Calculations on the Be_Si–P_C complex in 4H-carborundum (most stable geometry for each charge state) with r2SCAN (remark: not checked against measurements) yield a relaxation volume (charge 0) of 8.2 Å³, a slope of the formation energy with tensile biaxial strain in the (001) plane (charge 0) of -174 meV/%, a slope of the formation energy with tensile strain under uniaxial stress along [100] (charge 0, minimum over orientations) of -124 meV/% and a slope of the formation energy with tensile strain under uniaxial stress along [100] (charge 0, maximum over orientations) of -42 meV/%.
With r2SCAN ΔSCF, we obtain for the F_O–F_O complex in wurtzite beryllium monoxide [P6₃mc, #186] (charge -2, atom: F with 2 Be at 1.53 to 1.67 Å, part of the defect) (remark: such values missed their lab check, which had only other elements) a core-level F 1s binding-energy shift (relative to F on O's site at charge +1) of -4.09 eV, an initial-state part of the F 1s shift (relative to F on O's site at charge +1) of -4.21 eV and a final-state (screening) part of the F 1s shift (relative to F on O's site at charge +1) of 0.12 eV.
Calculations on the gas-phase ion-pair formation e⁻ + PGMEA → CH3OCH2CH(CH3)OCO⁺ (as loosely held pieces) + CH3⁻ + e⁻ (parent molecule: 1-methoxy-2-propyl acetate) with CCSD(T)//ωB97X-D3(BJ) (remark: not checked against measurements) yield a thermochemical threshold energy at 0 K of 9.82 eV.
With HSE06, we obtain for the point defect Ni_Ti in rutile titanium(IV) oxide (charge -1, spin 1/2, about C2h symmetry, nucleus: O with 2 Ti at 1.87 Å and 1 Ni at 2.05 Å, 2.05 Å from the atom with the most spin, mean of 2 alike) a principal ¹⁷O hyperfine value (smallest in size) of -53.1 MHz, a principal ¹⁷O hyperfine value (middle in size) of -53.5 MHz, a principal ¹⁷O hyperfine value (largest in size) of -75.9 MHz and a core-polarization part of the isotropic ¹⁷O hyperfine coupling of 5.18 MHz.
Calculations on one triplet O2 molecule in Zr₂Al₂O₇ (amorphous) with r2SCAN on r2SCAN+rVV10 geometries (remark: not checked against measurements; a learned potential made the glass; the search can miss sites where the gas takes an electron or reacts; in some cells the gas is partly an ion, which semilocal DFT favours, or some of the gas's spin passes to the glass) yield a solution energy at the lowest site (from the free gas, negative if bound, median over 5 cells) of 1.14 eV.
Calculations on the point defect Hg_Al in sapphire (aluminum(III) oxide) (charge 0, spin 1/2, about C1 symmetry, nucleus: O with 3 Al at 1.83 to 1.98 Å and 1 Hg at 2.05 Å, 4.13 Å from the atom with the most spin) with HSE06 yield an isotropic ¹⁷O hyperfine coupling a of -38.8 MHz, an axial ¹⁷O hyperfine coupling b (A∥ = a + 2b) of -36.9 MHz, a quadrupole coupling eQVzz/h of ¹⁷O of -5.38 MHz, a field-gradient asymmetry η of 0.51, a net spin on the atom (in its Voronoi cell) of 0.206 electrons and a net s spin on the atom (in its PAW sphere) of 0.006 electrons.
Calculations on the gas-phase reaction of RhCl₃ with (CH₃)₃CNH₂ to form Rh((CH₃)₃CNH)Cl₂ by proton transfer and HCl elimination with ωB97X-D3(BJ) (remark: a ground state's spin is unsure) yield an activation entropy at 298 K and 1 bar (from separated reactants, triplet path) of -158.7 J/(mol K) and a zero-point contribution to the activation enthalpy (from separated reactants, triplet path) of -9.6 kJ/mol.
With PBEsol on r2SCAN+rVV10 geometries, we obtain for a shorted Hf₀.₅Zr₀.₅O₂-based FeCAP (Pca21 phase, (111) orientation) with Pt(111) electrodes (monodomain ordered-alloy ferroelectric 8 cation layers thick, fcc Pt constrained to its in-plane lattice, abrupt interfaces, polarization with respect to Fm-3m fluorite) (remark: not checked against measurements; an electrode reconstructed) an out-of-plane electric field in the film (negative if it opposes the polarization) of -0.1 MV/cm.
With detailed balance with unit sticking on r2SCAN+rVV10//rev-vdW-DF2, we obtain for PH3 adsorbed on Al/Cu-terminated θ-CuAl2(101) (remark: the same calculation in rev-vdW-DF2 missed its lab check on binding energies) a log10 of the desorption rate constant in s⁻¹ (200 °C) of 8.0, a log10 of the desorption rate constant in s⁻¹ (300 °C) of 9.3 and a log10 of the desorption rate constant in s⁻¹ (400 °C) of 10.1.
With HSE06, we obtain for N on Si's site with added H near the interface of Si4O5N2 on Si(001) (7.3 Å into the Si from interface 1) (remark: one site in one model; the passivant doesn't stay bonded at the defect; not checked against measurements) a passivation reaction energy (negative if exothermic) exchanging atoms with H2 molecules (Fermi level at mid-gap of Si) of -0.62 eV.
Calculations on a near-interface As dangling bond back-bonded to one Al, one Ga and one In in Al₂O₃/As-terminated In₀.₅Ga₀.₅As(001) (1.1 Å into the In0.5Ga0.5As from interface 1, the upper As-terminated (001) face of In0.5Ga0.5As against Al2O3, total charge 0, reaction: As-H + H2O → As-OH + H2) with r2SCAN + transition-state theory with a kT/h prefactor (remark: one path at one site in one model; an end point may not be fully relaxed; may include a change elsewhere in the stack; more than one step, with one saddle converged; not checked against measurements) yield a log10 of the zero-point-corrected forward rate per second (at 125 °C) of -9.3 and a log10 of the zero-point-corrected forward rate per second (at 400 °C) of 0.0.
Calculations on a surface Hf atom (bonded to 3 O and 4 F, and to O of the adsorbate; 2.7 Å below the adsorbate-free surface's top heavy atom) beside intact adsorbed N2O on amorphous HfO₂ with a surface fluorine density of 6.7 nm⁻² (surface coverage 0.84 nm⁻²) with r2SCAN+rVV10 (remark: one small patch, and a learned potential made the glass; the surface is metastable, as it has a lower form) yield a shortest bond length Hf-O of 1.97 Å, a longest bond length Hf-O of 2.03 Å, a shortest bond length Hf-F of 2.19 Å, a longest bond length Hf-F of 2.56 Å and a bond length Hf-O (to the adsorbate) of 2.43 Å.
Calculations on interstitial F in TiC [Fm-3m] (most stable site, F takes a site of C and pushes that atom out, F next to 6 Ti and 1 C, host C displaced off the lattice sites) with r2SCAN yield a Bader charge of F of -0.86 e and a Bader volume of F of 9.7 Å³.
With r2SCAN, we obtain for a vacancy of S next to interstitial H in zinc-blende ZnS [F-43m] (charge +1, C2v symmetry, local vibrational mode: the 2nd highest of 3, a bend or wag of H across its bonds to Zn and Zn) an isotope shift of the harmonic wavenumber (D in place of the defect's H) of -228.1 cm-1 and a harmonic H/D wavenumber ratio (D in place of the defect's H) of 1.403.
With r2SCAN+rVV10, we obtain for a MoS₂ 6-layer with stacking sequence AbA/BcB/CaC/BcB/AbA/BcB (stacking written from the bottom layer up, anion sites capitalized) (remark: not checked against measurements) a valence band maximum relative to the vacuum above (at Γ) of -5.489 eV, a share of the valence band maximum on layer 1 from the bottom of 3 %, a share of the valence band maximum on layer 2 from the bottom of 21 %, a share of the valence band maximum on layer 3 from the bottom of 40 %, a share of the valence band maximum on layer 4 from the bottom of 27 % and a share of the valence band maximum on layer 5 from the bottom of 8 %.
With HISS + transition-state theory with a kT/h prefactor, we obtain for non-defect Si-O bond near the interface of a-SiO₂ covered by a-La₂O₃ (2.7 Å into the amorphous SiO2 from interface 1, total charge 0, reaction: Si-O + HCl → Si-Cl + H-O) (remark: one path at one site in one model; may include a change elsewhere in the stack; not checked against measurements) a log10 of the zero-point-corrected forward rate per second (at 125 °C) of -26.4, a log10 of the zero-point-corrected forward rate per second (at 400 °C) of -10.1, a log10 of the zero-point-corrected reverse rate per second (at 125 °C) of -33.3 and a log10 of the zero-point-corrected reverse rate per second (at 400 °C) of -14.2.